DFT results

Within DFT-PBE, rhombohedral CaCu4P2 [R-3m, No. 166] (compare: structure) is found to have a band gap in PBE of 0.00 eV.